Calculated properties

Within r²SCAN, Zn4P6N12S (I-43m, no. 217) (evaluated at temperature T = 300 K) is found to have a four phonon percent of heat carrying phonons scattering of 4 and a tunnelling percent of conductivity of 1.
RbAg2ThCl8 (P-1, no. 2) was studied in r2SCAN+rVV10 shifted to the HSE06 gap, where its direct absorption at 589 nm equals 5.0 per μm.
PbF2(111) covered by hexagonal MoS2(0001) was studied in r2SCAN+rVV10 with HSE06 band edges (remark: this method missed its lab check), where its conduction offset (film less substrate) equals -2.11 eV.
ThIr (Cmcm) was studied in r²SCAN, where its quadrupole coupling size (Ir) equals 507 MHz and its highest NQR line (Ir) equals 270 MHz.
Within r²SCAN, NiPd2Pt9 (P4/mmm) is found to have a sizes of spin moments (with spin-orbit coupling, Ni) of 1.16 μB.
Within r2SCAN with spin–orbit coupling, Cr2NiPt6 (Fmmm, no. 69) is found to have an orbital moments (spins along c, Ni) of -0.006 μB, an orbital moments (spins along b, Cr) of 0.041 μB and an orbital moments (spins along b, Ni) of 0.021 μB.
La3Pt2Si4 (C2/m) was studied in r²SCAN, where its field gradient Vzz (Pt) equals 33.2 ×10²¹ V/m² and its field gradient's asymmetry (Pt) equals 0.02.
FeCoSi (P-3m1, no. 164) was studied in r²SCAN, where its mean Bader basin volume (Fe) equals 10.1 Å³, its mean Bader basin volume (Co) equals 10.9 Å³ and its mean Bader basin volume (Si) equals 11.0 Å³.
Within HSE06 with a spin-orbit shift, the 2D heterostructure ZrSeS/Bi2Te3 is found to have a calculated lower sheet's gap of 0.439 eV and a calculated upper sheet's gap of 1.376 eV.
BaCa2Ag (P4/mmm, no. 123) was studied in r²SCAN, where its plasma frequency equals 2.79 eV, its rms Fermi velocity equals 4.97 ×10⁵ m/s, its resistivity times mean free path equals 37.7 ×10⁻¹⁶ Ω m², its lowest plasma frequency equals 0.81 eV, its highest plasma frequency equals 3.37 eV and its resistivity times mean free path along best axis equals 26.8 ×10⁻¹⁶ Ω m².
Ba vacancy in BaMg3TiN4 (Cm) (in the growth that favours it most) was studied in r2SCAN with HSE06 band edges, where its formation energy with Fermi level at valence band top (charge +2) equals 3.71 eV.
The Mössbauer hyperfine parameters of 197Au in Sc4NiAu2Zn (R-3m, no. 166) was studied in r²SCAN, where its quadrupole splitting (Au) equals 0.17 mm/s, its field gradient Vzz (Au) equals 1.56 ×10²¹ V/m² and its field gradient's asymmetry (Au) equals 0.00.
Ti5Os2 (R-3m, no. 166) was studied in r²SCAN, where its field gradient Vzz (Os) equals -0.91 ×10²¹ V/m², its field gradient's asymmetry (Os) equals 0.00, its quadrupole coupling size (Os) equals 18.8 MHz and its highest NQR line (Os) equals 9.42 MHz.
Ca2HgTe4O10Cl2 (P-1, no. 2) was studied in r²SCAN, where its quadrupole coupling size (Hg) equals 132 MHz and its highest NQR line (Hg) equals 65.9 MHz.
Within r²SCAN, MnCo (P4/nmm, no. 129) is found to have a largest spin moment within a sphere of 3.47 μB.
Within r2SCAN with spin–orbit coupling, Eu2H3Cl (P-3m1, no. 164) is found to have a magnetic anisotropy constant of -2.75 MJ/m³ and a magnetic anisotropy energy of -0.81 meV per magnetic atom.